Simulation summary

gas-phase dissociative electron attachment e⁻ + SnH(OMe)3 → Sn(OMe)3⁻ + H | ωB97M-V//ωB97X-D3(BJ) (remark: not checked against measurements) | minimum energy thermochemically required for the reaction at 0 K: -0.13 eV
electron-impact ion-pair formation from gas-phase SiCl2(NCO) giving SiCl(NCO)⁺ and Cl⁻ | B2GP-PLYP-D3(BJ)//ωB97X-D3(BJ) (remark: not checked against measurements) | minimum energy thermochemically required for the reaction at 0 K: 8.62 eV
dissociative electron attachment to gas-phase SbFCl yielding F⁻ and SbCl | B2GP-PLYP-D3(BJ)//ωB97X-D3(BJ) (remark: not checked against measurements) | minimum energy thermochemically required for the reaction at 0 K: 0.97 eV
gas-phase EI fragmentation pathway AlHI2 + e⁻ → AlHI + I⁺ + 2e⁻ | B2GP-PLYP-D3(BJ)//ωB97X-D3(BJ) (remark: not checked against measurements) | minimum energy thermochemically required for the reaction at 0 K: 13.73 eV
dissociative electron attachment to gas-phase BaCl2 yielding Cl⁻ and BaCl | r²SCAN-D4//ωB97X-D3(BJ) (remark: not checked against measurements) | minimum energy thermochemically required for the reaction at 0 K: 1.47 eV
gas-phase dissociative ionization e⁻ + GeCl3(dmae) → GeCl3 + dmae⁺ (rearranged) + 2 e⁻, dmae: 2-dimethylaminoethoxo | PBE0-D3(BJ)//ωB97X-D3(BJ) (remark: not checked against measurements) | minimum energy thermochemically required for the reaction at 0 K: 8.55 eV
gas-phase ion-pair formation e⁻ + OPh → Ph⁺ + O⁻ + e⁻, parent molecule: phenoxyl radical | CCSD(T)//ωB97X-D3(BJ) (remark: not checked against measurements) | minimum energy thermochemically required for the reaction at 0 K: 12.18 eV
the gas-phase dissociative ionization e⁻ + FeI2(CO) → FeI(CO)⁺ + I + 2 e⁻ | B2GP-PLYP-D3(BJ)//ωB97X-D3(BJ) (remark: not checked against measurements; includes a large, rough spin-orbit shift) | minimum energy thermochemically required for the reaction at 0 K: 10.30 eV
gas-phase ion-pair formation e⁻ + MnMe(CO) → Mn(CO)⁺ + CH3⁻ + e⁻ | ωB97M-V//ωB97X-D3(BJ) (remark: not checked against measurements; a structure keeps a stray imaginary mode) | minimum energy thermochemically required for the reaction at 0 K: 8.99 eV
gas-phase electron–TiF2(NH2) collision process yielding the TiF(NH2)⁺ fragment ion, a neutral F atom and 2 free electrons | CCSD(T)//ωB97X-D3(BJ) (remark: not checked against measurements) | minimum energy thermochemically required for the reaction at 0 K: 13.68 eV
dissociative electron attachment to gas-phase SbOF3 yielding F⁻ and SbOF2 | B2GP-PLYP-D3(BJ)//ωB97X-D3(BJ) (remark: not checked against measurements) | minimum energy thermochemically required for the reaction at 0 K: 0.39 eV
gas-phase dissociative electron attachment e⁻ + nPrOH → C2H5 + CH2OH⁻, parent molecule: 1-propanol | ωB97M-V//ωB97X-D3(BJ) (remark: not checked against measurements) | minimum energy thermochemically required for the reaction at 0 K: 3.83 eV